First-principles data

Q: What does DFT-r2SCAN give for the bcc Mo(001) / bcc W(001) junction (bottom → top, ε_max = 0.3%, close-packed rows ∥) (remark: an idealized interface)?
A: The Q_Bader/A of the lower Mo is 0.6 e/nm² and the σ_Bader(W, top) is -0.6 e/nm².

Task: estimate the DFT-r2SCAN result for the bcc Mo(110) / Os2Al3-type Os2Al3(110) junction (sequence from the lowest layer up, 13:3 near-coincidence of surface cells, strains within 1.9%, 2° rotation between one crystal's close-packed rows and the next's) (remark: an idealized interface).
Answer: Q_Bader/A of the lower Mo 0.6 e/nm² and Bader-partitioned net charge per unit area of the upper Os2Al3 -0.6 e/nm²

Task: estimate the DFT-r2SCAN result for bcc-Mo(110)/rs-TiN(111)/bcc-Mo(110) with an N-terminated, 15-atomic-layer TiN film (layers bottom-up, 10:9:10 surface cells, max. strain 0.9%, close-packed directions parallel) (remark: an idealized interface).
Answer: Q_Bader/A of the lower Mo 9.8 e/nm², net charge per unit area of the TiN from Bader analysis -19.6 e/nm² and σ_Bader(Mo, top) 9.8 e/nm²

Q: What does r2SCAN+rVV10 give for the bcc Mo(110) / one sheet of graphene / bcc W(110) junction (listed from the bottom up, matched at 8:11:8 surface cells, strained by up to 2.3%, each crystal's close-packed rows turned from the last one's by 11° then 11°, taking the sheet's zigzag rows) (remark: an idealized interface; a layer is distorted or partly rebuilt)?
A: The Q_Bader/A of the lower Mo is 3.9 e/nm², the net Bader charge per area of the graphene is -8.0 e/nm² and the σ_Bader(W, top) is 4.1 e/nm².